Simulation summary

Compound	System	Method	Remark	Zr 3d5/2 BE (vs. E_vac of the adsorbate-free surface, one-point calibration to experiment) [eV]
clean monoclinic HfO2(-111) slab	Zr atom (bonded to 3 N and 5 C, and to 2 O of the surface) of intact adsorbed ZrCp(NMe2)3, coverage 0.76 × 10¹⁴ cm⁻²	r²SCAN ΔSCF on r²SCAN+rVV10 geometries	its lab check passed, but had no case like this; its calibration, in a metal, may not carry over; less sure for a transition metal in a compound	186.22
clean monoclinic ZrO2(-111) slab	surface Zr atom (bonded to 6 O, and to O of the adsorbate; 1.4 Å below the adsorbate-free surface's top heavy atom; one of 2 alike) beside intact adsorbed O3, coverage 0.75 × 10¹⁴ cm⁻²	r²SCAN ΔSCF on r²SCAN+rVV10 geometries	its lab check passed, but had no case like this; its calibration, in a metal, may not carry over; less sure for a transition metal in a compound	186.70
AlN(0001), with three F for every four top Al atoms	Zr atom (bonded to 4 Cl, and to 2 F of the surface) of intact adsorbed ZrCl4, coverage 1.00 per nm²	HSE06 ΔSCF on r²SCAN+rVV10 geometries	its lab check passed, but had no case like this; the slab has an unscreened polarization field; the slab's own field lowers the top's lines by roughly 0.55 eV against the substrate's; its calibration, in a metal, may not carry over; a bond of the surface opens; less sure for a transition metal in a compound	189.27